Simulation summary

Within DFT-PBEsol, an ordered alloy formed by replacing 1 out of every 16 Ge atoms with P in Ge in Fd-3m, cubic (F-43m Ge15P cell, zero net charge, (111)[11-2] shear deformation with all other strains free to relax) is found to have a shear stress (true) at 38.5% applied shear strain of 3.62 GPa.

CuI in F-43m, cubic ((111)[11-2] shear loading, all other σ_ij = 0) was studied in DFT-PBEsol, where its shear stress (true) at 21% applied shear strain equals 1.81 GPa, its shear stress (true) at 24.5% applied shear strain equals 1.97 GPa, its shear stress (true) at 28% applied shear strain equals 2.08 GPa, its shear stress (true) at 31.5% applied shear strain equals 2.18 GPa, its shear stress (true) at 35% applied shear strain equals 2.25 GPa and its shear stress (true) at 38.5% applied shear strain equals 2.31 GPa.

An ordered alloy with Ti on 1 of 16 Si sites in Si in Fd-3m (neutral Si15Ti cell of symmetry F-43m, in shear on (111) along [11-2], other stresses relaxed) was studied in DFT-PBEsol (remark: the structure may change to another form before the highest stress), where its shear stress (true) at 19.2% applied shear strain equals 4.10 GPa, its shear stress (true) at 22.8% applied shear strain equals 4.20 GPa, its shear stress (true) at 26.2% applied shear strain equals 4.32 GPa and its shear stress (true) at 29.8% applied shear strain equals 4.28 GPa.

Within DFT-PBEsol, ZrSi2 in Cmcm, orthorhombic (C49 phase (c < a < b setting), (010)[100] shear, remaining stress components relaxed to zero) is found to have a shear stress (true) at 1.4% applied shear strain of 1.67 GPa, a shear stress (true) at 3.5% applied shear strain of 4.13 GPa, a shear stress (true) at 7% applied shear strain of 7.98 GPa, a shear stress (true) at 10.5% applied shear strain of 11.3 GPa, a shear stress (true) at 14% applied shear strain of 13.9 GPa and a shear stress (true) at 17.5% applied shear strain of 15.7 GPa.

Within RPBE, ZnTe in F-43m, cubic ((111)[1-10] shear loading, all other σ_ij = 0) is found to have a shear stress (true) at 1.4% applied shear strain of 0.24 GPa, a shear stress (true) at 3.5% applied shear strain of 0.59 GPa, a shear stress (true) at 7% applied shear strain of 1.17 GPa, a shear stress (true) at 10.5% applied shear strain of 1.70 GPa, a shear stress (true) at 14% applied shear strain of 2.17 GPa and a shear stress (true) at 17.5% applied shear strain of 2.58 GPa.

TaC in Fm-3m (in shear on (111) along [11-2], other stresses relaxed) was studied in DFT (r2SCAN), where its shear stress (true) at 1.4% applied shear strain equals 3.77 GPa, its shear stress (true) at 3.5% applied shear strain equals 9.32 GPa, its shear stress (true) at 7% applied shear strain equals 17.7 GPa and its shear stress (true) at 10.5% applied shear strain equals 25.8 GPa.

Within DFT-PBEsol, TaKO3 in Pm-3m, cubic (cubic perovskite, (001)[110] shear, remaining stress components relaxed) (remark: past the first instability in r2SCAN) is found to have a shear stress (true) at 7% applied shear strain of 6.98 GPa, a shear stress (true) at 10.5% applied shear strain of 10.5 GPa, a shear stress (true) at 14% applied shear strain of 14.2 GPa, a shear stress (true) at 17.5% applied shear strain of 17.9 GPa, a shear stress (true) at 21% applied shear strain of 21.7 GPa and a shear stress (true) at 24.5% applied shear strain of 25.4 GPa.

BaF2 in Fm-3m, cubic (cubic fluorite, shear plane (111), shear direction [11-2], all other σ_ij = 0) was studied in RPBE, where its shear stress (true) at 1.4% applied shear strain equals 0.32 GPa, its shear stress (true) at 3.5% applied shear strain equals 0.79 GPa, its shear stress (true) at 7% applied shear strain equals 1.55 GPa, its shear stress (true) at 10.5% applied shear strain equals 2.30 GPa, its shear stress (true) at 14% applied shear strain equals 3.00 GPa and its shear stress (true) at 17.5% applied shear strain equals 3.67 GPa.

Within DFT (r2SCAN), BAs in F-43m (under a constant hydrostatic pressure of 4 GPa, in shear on (111) along [11-2], other stresses relaxed, stress and strain counted from the hydrostatic state) is found to have a shear stress (true) at 1.4% applied shear strain of 1.75 GPa, a shear stress (true) at 3.5% applied shear strain of 4.25 GPa, a shear stress (true) at 7% applied shear strain of 8.08 GPa, a shear stress (true) at 10.5% applied shear strain of 11.4 GPa, a shear stress (true) at 14% applied shear strain of 14.1 GPa and a shear stress (true) at 17.5% applied shear strain of 16.0 GPa.

Within DFT (r2SCAN), Al3Ti in I4/mmm, tetragonal (D022 structure, shear on the (010) plane in the [100] direction, remaining stresses relaxed to zero) is found to have a shear stress (true) at 1.4% applied shear strain of 1.96 GPa, a shear stress (true) at 3.5% applied shear strain of 4.87 GPa, a shear stress (true) at 7% applied shear strain of 9.49 GPa, a shear stress (true) at 10.5% applied shear strain of 13.7 GPa, a shear stress (true) at 14% applied shear strain of 17.1 GPa and a shear stress (true) at 17.5% applied shear strain of 19.6 GPa.

Ru in P63/mmc, hexagonal ((11-20)[0001] shear loading, all other σ_ij = 0) was studied in DFT (r2SCAN) (remark: past the first instability in r2SCAN), where its shear stress (true) at 14% applied shear strain equals 20.6 GPa, its shear stress (true) at 17.5% applied shear strain equals 21.4 GPa, its shear stress (true) at 19.2% applied shear strain equals 20.9 GPa and its shear stress (true) at 21% applied shear strain equals 19.4 GPa.

Within DFT-PBEsol, Ni3Si in Pm-3m (L12 structure, in shear on (111) along [11-2], other stresses relaxed) (remark: past the first instability in r2SCAN) is found to have a shear stress (true) at 7% applied shear strain of 5.82 GPa, a shear stress (true) at 10.5% applied shear strain of 7.65 GPa, a shear stress (true) at 14% applied shear strain of 8.61 GPa, a shear stress (true) at 15.8% applied shear strain of 8.72 GPa, a shear stress (true) at 17.5% applied shear strain of 8.63 GPa and a shear stress (true) at 19.2% applied shear strain of 8.35 GPa.

Within RPBE, TiB2 in P6/mmm, hexagonal (AlB2 structure, sheared on the (10-10) plane in the [-12-10] direction, all other stresses zero) is found to have a shear stress (true) at 21% applied shear strain of 51.7 GPa, a shear stress (true) at 24.5% applied shear strain of 57.0 GPa, a shear stress (true) at 28% applied shear strain of 60.3 GPa, a shear stress (true) at 31.5% applied shear strain of 58.5 GPa, a shear stress (true) at 32.4% applied shear strain of 55.8 GPa and a shear stress (true) at 33.2% applied shear strain of 50.7 GPa.

Within RPBE, CdTe in F-43m, cubic ((001)[110] shear loading, all other σ_ij = 0) is found to have a shear stress (true) at 31.5% applied shear strain of 1.47 GPa.

Within DFT (r2SCAN), BeO in P63mc (wurtzite structure, in shear on (10-10) along [-12-10], other stresses relaxed) is found to have a shear stress (true) at 1.4% applied shear strain of 2.31 GPa, a shear stress (true) at 3.5% applied shear strain of 5.75 GPa, a shear stress (true) at 7% applied shear strain of 11.2 GPa, a shear stress (true) at 10.5% applied shear strain of 16.2 GPa, a shear stress (true) at 14% applied shear strain of 20.4 GPa and a shear stress (true) at 17.5% applied shear strain of 23.8 GPa.

Within RPBE, an ordered alloy formed by replacing 1 out of every 8 In atoms with Cd in InP in F-43m, cubic (F-43m In7CdP8 cell, zero net charge, (111)[11-2] shear deformation with all other strains free to relax) is found to have a shear stress (true) at 21% applied shear strain of 3.03 GPa, a shear stress (true) at 24.5% applied shear strain of 3.34 GPa, a shear stress (true) at 28% applied shear strain of 3.59 GPa, a shear stress (true) at 31.5% applied shear strain of 3.78 GPa, a shear stress (true) at 35% applied shear strain of 3.94 GPa and a shear stress (true) at 38.5% applied shear strain of 4.06 GPa.

Within RPBE, Sn in I41/amd (white-tin-type structure, in shear on (010) along [100], other stresses relaxed) (remark: the structure may change to another form before the highest stress) is found to have a shear stress (true) at 5.2% applied shear strain of 0.86 GPa, a shear stress (true) at 5.7% applied shear strain of 0.92 GPa, a shear stress (true) at 6.1% applied shear strain of 0.98 GPa, a shear stress (true) at 7% applied shear strain of 1.10 GPa, a shear stress (true) at 8.8% applied shear strain of 1.31 GPa and a shear stress (true) at 10.5% applied shear strain of 1.46 GPa.

Within rev-vdW-DF2, MoS2 in P63/mmc, hexagonal (2H structure, (0001)[1-100] shear strain applied, other strain components free to relax) is found to have a shear stress (true) at 5.7% applied shear strain of 0.58 GPa, a shear stress (true) at 6.1% applied shear strain of 0.55 GPa and a shear stress (true) at 7% applied shear strain of 0.42 GPa.

Within DFT-PBEsol, NaCl in Fm-3m, cubic ((110)[1-10] shear loading, all other σ_ij = 0) (remark: past the first instability in r2SCAN) is found to have a shear stress (true) at 17.5% applied shear strain of 2.58 GPa, a shear stress (true) at 18.4% applied shear strain of 2.62 GPa, a shear stress (true) at 19.2% applied shear strain of 2.64 GPa, a shear stress (true) at 20.1% applied shear strain of 2.66 GPa, a shear stress (true) at 21% applied shear strain of 2.68 GPa and a shear stress (true) at 24.5% applied shear strain of 2.65 GPa.

Within DFT (r2SCAN), Al2Pt in Fm-3m, cubic (cubic fluorite, shear plane (110), shear direction [1-10], all other σ_ij = 0) is found to have a shear stress (true) at 1.4% applied shear strain of 0.51 GPa, a shear stress (true) at 3.5% applied shear strain of 1.25 GPa, a shear stress (true) at 7% applied shear strain of 2.52 GPa and a shear stress (true) at 10.5% applied shear strain of 3.87 GPa.

Ni2Si in Pnma, orthorhombic (Co2Si prototype, b < a < c setting, pure shear stress on (010) along [100], other strains free to relax) was studied in RPBE, where its shear stress (true) at 21% applied shear strain equals 5.86 GPa and its shear stress (true) at 24.5% applied shear strain equals 5.10 GPa.

Within DFT (r2SCAN), InSb in F-43m, cubic ((111)[1-10] shear loading, all other σ_ij = 0) is found to have a shear stress (true) at 1.4% applied shear strain of 0.25 GPa, a shear stress (true) at 3.5% applied shear strain of 0.62 GPa, a shear stress (true) at 7% applied shear strain of 1.23 GPa, a shear stress (true) at 10.5% applied shear strain of 1.78 GPa, a shear stress (true) at 14% applied shear strain of 2.26 GPa and a shear stress (true) at 17.5% applied shear strain of 2.65 GPa.

Within RPBE, Co in Fm-3m, cubic ((111)[-1-12] shear loading, all other σ_ij = 0) (remark: past the first instability in PBEsol) is found to have a shear stress (true) at 17.5% applied shear strain of 13.6 GPa, a shear stress (true) at 21% applied shear strain of 14.8 GPa, a shear stress (true) at 24.5% applied shear strain of 14.9 GPa, a shear stress (true) at 28% applied shear strain of 15.0 GPa, a shear stress (true) at 31.5% applied shear strain of 15.2 GPa and a shear stress (true) at 35% applied shear strain of 15.0 GPa.

NbSi2 in P6222, hexagonal (C40 phase, pure shear stress on the (0001) plane in the [01-10] direction) was studied in DFT (r2SCAN), where its shear stress (true) at 19.7% applied shear strain equals 22.9 GPa, its shear stress (true) at 20.4% applied shear strain equals 23.0 GPa, its shear stress (true) at 21% applied shear strain equals 23.0 GPa, its shear stress (true) at 21.4% applied shear strain equals 22.4 GPa, its shear stress (true) at 21.9% applied shear strain equals 21.9 GPa and its shear stress (true) at 22.8% applied shear strain equals 20.3 GPa.